Simulation summary

- ZrNi2Si2 (I4/mmm): DFT (PBEsol) density of states within about 0.2 eV of the Fermi level 0.594 states/eV per atom
- AgAl7 (P-1): SCAN density of states within about 0.2 eV of the Fermi level 0.333 states/eV per atom
- CaLu<sub>2</sub>SbN (P4/mmm): DFT-LDA density of states within about 0.2 eV of the Fermi level 0.766 states/eV per atom
- RuCuGa<sub>2</sub> (P4/mmm): DFT (PBEsol) density of states within about 0.2 eV of the Fermi level 0.480 states/eV per atom, elastic constant C11 269.8 GPa, elastic constant C12 99.48 GPa, elastic constant C13 152.3 GPa, elastic constant C33 237.8 GPa, elastic constant C44 89.59 GPa
- ZrAu (Cmcm): vdW-DF2 density of states within about 0.2 eV of the Fermi level 1.316 states/eV per atom, mean Fermi velocity 2.211 10⁵ m/s
- Cr<sub>2</sub>Ni (Fmmm): DFT (PBEsol) density of states within about 0.2 eV of the Fermi level 0.875 states/eV per atom, mean Fermi velocity 3.303 10⁵ m/s, shear modulus (Hill average) 94.15 GPa, Young's modulus (Hill average) 252.9 GPa, Poisson's ratio (Hill average) 0.343, longitudinal speed of sound in a polycrystal 6.892 km/s
- CaNiAu (Imma): r2SCAN+rVV10 density of states within about 0.2 eV of the Fermi level 0.453 states/eV per atom
- SnSi<sub>7</sub> (P3m1), biaxially strained by +2.4% in the (0001) plane: DFT-LDA density of states within about 0.2 eV of the Fermi level 0.098 states/eV per atom, energy relative to the unstrained cell 14.11 meV/atom, mean in-plane stress, positive in tension 4.284 GPa
- MgPtSi (P4/nmm), at the lattice parameters of MgNiSi: DFT (PBEsol) density of states within about 0.2 eV of the Fermi level 0.362 states/eV per atom
- hexagonal Pd2Ge (P-62m), +5.4% shear strain between [0001] and [11-20]: DFT-LDA density of states within about 0.2 eV of the Fermi level 0.253 states/eV per atom
- CaMgZnAl (F-43m), P = 1.5 GPa: HISS+SOC density of states within about 0.2 eV of the Fermi level 0.257 states/eV per atom, mean Fermi velocity 10.89 10⁵ m/s
- HfSiC<sub>2</sub> (Pmn2<sub>1</sub>): BEEF-vdW density of states within about 0.2 eV of the Fermi level 0.166 states/eV per atom